Calculated properties

monoclinic Ca3Pt2Ga9 in C2/m, no. 12, neutral gallium vacancy (5-fold site), 28-atom cell, from the pure elements by HSE06 (remark: doubtful: it includes the strain energy of another functional's geometry) => E_form 1.3 eV
orthorhombic Fe3PtNi4 in Pmmm, no. 47, neutral nickel vacancy, 32-atom cell, from the pure elements by PET-OMat-S (machine-learned potential) => E_form 1.7 eV
In2GaAlN4 in Amm2, neutral In vacancy, 32-atom cell, from the pure elements by r2SCAN+D3(BJ)-ATM (remark: doubtful: it includes the strain energy of another functional's geometry) => E_form 6.0 eV
MoCo2Ni in I4/mmm, neutral Ni vacancy, 32-atom cell, from the pure elements by r²SCAN (remark: doubtful: the cells may differ in a second way, such as a distortion that only some of them made, so their differences needn't come from the stated change) => E_form 1.7 eV